First-principles data

## ordered In0.75Ga0.25N (R3m)
PET-OMat-S (machine-learned potential) results
enthalpy of formation: -0.05 eV/atom

## NiSn4 (Ccce)
SCAN results
remark: doubtful: it includes the strain energy of another functional's geometry
enthalpy of formation: -0.04 eV/atom

## NbTiCN (P4/mmm)
r2SCAN meta-GGA results
enthalpy of formation: -1.28 eV/atom

## ordered Cd0.5Hg0.5S0.5Se0.5 (P3m1)
r2SCAN meta-GGA results
enthalpy of formation: -0.47 eV/atom

## AlFeLa2O6 (P4/mmm)
DFT (PBEsol) results
remark: doubtful: it includes the strain energy of another functional's geometry
enthalpy of formation: -2.88 eV/atom

## HfTa5N6 (P-62m)
DFT (PBEsol) results
enthalpy of formation: -1.43 eV/atom

## zincblende lithium bromide
DFT (PBEsol) results
enthalpy of formation: -1.66 eV/atom
expt.: LiBr (NaCl type, Fm-3m): formation enthalpy -83.9 kcal/mol, or -1.82 eV/atom (298 K)

## MnIr3N (Pm-3m)
DFT (PBE) results
remark: not the ground state
enthalpy of formation: 0.49 eV/atom

## In2GaAlO6 (R3)
SevenNet-l3i5 (machine-learned potential) results
enthalpy of formation: -1.96 eV/atom

## VTaO4 (Cmmm)
DFT (PBE) results
enthalpy of formation: -2.58 eV/atom

## TaCsTe3 (P6_3/mmc)
r2SCAN meta-GGA results
enthalpy of formation: -0.75 eV/atom

## Al4Co (I4/m)
MACE-MPA-0 (machine-learned potential) results
enthalpy of formation: -0.18 eV/atom
expt.: Al4Co (γ): formation enthalpy -161 kJ/mol

## InPd2Ge (Pmn2_1)
DFT-LDA results
remark: doubtful: it includes the strain energy of another functional's geometry
enthalpy of formation: -0.46 eV/atom

## P2OSe2 (P4/nmm)
PBE+D3(BJ) results
enthalpy of formation: -0.11 eV/atom

## MgZnSc4O8 (F-43m)
DFT (PBEsol) results
enthalpy of formation: -3.19 eV/atom

## ordered PbZnSe1.5Te0.5 (Pm)
PET-OMAD-S (machine-learned potential) results
enthalpy of formation: -0.46 eV/atom